First-principles data

HISS+SOC run on MgCu4Sn (F-43m) finished: volume = 14.6 Å³ per atom
PBEsol+SOC run on MnNa₃H₆ (No. 148), (112̄0)-plane biaxial strain: -3.6%, cell clamped out of plane finished: largest spin moment on one atom = 2.084 μB, largest orbital moment on one atom, in size = 0.080 μB
AM05 run on BiZn₂S (No. 166) finished: bulk modulus = 74 GPa
PBEsol run on LuLiTe₂ (No. 156) finished: elastic constant C13 = 18.04 GPa, elastic constant C33 = 50.61 GPa, elastic constant C44 = 1.84 GPa, Poisson's ratio (Hill average) = 0.376
r2SCAN run on Rb₂TeO₃ (No. 150), (0001)-plane biaxial strain: -0.75% finished: lowest optical phonon at the zone centre (negative if imaginary) = 61.53 cm⁻¹
vdW-DF2 run on Al₂Ta₃ZrC₂ (No. 156) finished: density of states within about 0.2 eV of the Fermi level = 0.387 states/eV per atom
PET-MAD-S 1.6 (machine-learned potential) run on MoAs₂ (No. 12), (001)-plane biaxial strain: +0.8% (remark: without LO-TO splitting) finished: highest zone-center phonon = 269 cm⁻¹
GFN1-xTB (tight binding) run on ordered Sn₀.₇Si₀.₃ (No. 160) finished: lowest optical phonon at the zone centre (negative if imaginary) = 24.73 cm⁻¹